Calculated properties

gaseous AsEt3, name: triethylarsine / binary-encounter-Bethe (BEB) theory on G0W0 levels//ωB97X-D3(BJ) (remark: not checked against measurements) / electron-impact ionization rate coefficient (Maxwellian electrons, kT = 2 eV): 7.6e-16 m³/s / electron-impact ionization rate coefficient (Maxwellian electrons, kT = 3 eV): 5.5e-15 m³/s / electron-impact ionization rate coefficient (Maxwellian electrons, kT = 5 eV): 3.4e-14 m³/s / electron-impact ionization rate coefficient (Maxwellian electrons, kT = 10 eV): 1.7e-13 m³/s